Calculated properties

amorphous Ga-Zn oxide (Ga:Zn = 1:5), Zn atom (bonded to 4 O; 2.74 Å from the defect) at an O vacancy with one H 2.4 Å away (charge -1; as H on metal; the missing O was bonded to 4 Zn; the metals nearest to the vacant site are Zn at 1.6 Å, Zn at 1.6 Å, Zn at 1.8 Å, Zn at 2.3 Å and Zn at 3.2 Å) by HSE06 on r2SCAN geometries (remark: such values missed their lab check; a learned potential made the glass; the structure isn't a minimum in HSE06; it may ionize in a larger cell; metals trap two of the electrons, and in HSE06 such forms are almost never as stable as charge +1; the sign means little, as η is near 1) -> ⁶⁷Zn quadrupole coupling C_Q (eQV_zz/h) -25.2 MHz